YLa₂C₃O₉F₃ in Amm2
functional: r2SCAN meta-GGA
remark: doubtful: the cell and its end members may not have kept one structure
energy of mixing from LaCO3F and YCO3F in the P-62m structure: 7.226 meV/atom